Simulation summary

1. orthorhombic ordered W<sub>0.75</sub>Mo<sub>0.25</sub>C (space group No. 25): r²SCAN resistivity ρ at 300 K 11.6 μΩ·cm
2. hexagonal Sr-Mg-Al compound SrMgAl<sub>4</sub> (space group No. 191), constrained to the SrMgGa<sub>4</sub> lattice: r²SCAN resistivity ρ at 300 K 14.6 μΩ·cm
3. tetragonal Nb-Au-Al compound NbAuAl (space group No. 107): GGA-PBEsol resistivity ρ at 300 K 43.7 μΩ·cm
4. tetragonal Ru-Ni-Ag-Al compound RuNiAgAl<sub>2</sub> (space group No. 107), (001) plane strained biaxially by +0.75%: r²SCAN resistivity ρ at 300 K 10.7 μΩ·cm
5. tetragonal La-Zn-Al compound LaZn<sub>2</sub>Al<sub>2</sub> (space group No. 123): r²SCAN resistivity ρ at 300 K 16.0 μΩ·cm
6. RhPtZnCd (space group Pmmm): GGA-PBEsol resistivity ρ at 300 K 5.0 μΩ·cm
7. NiPtAl2 (space group Fm-3m): r²SCAN resistivity ρ at 300 K 9.7 μΩ·cm
8. cubic Sc-Pt compound ScPt<sub>7</sub> (space group No. 225): r²SCAN resistivity ρ at 300 K 13.5 μΩ·cm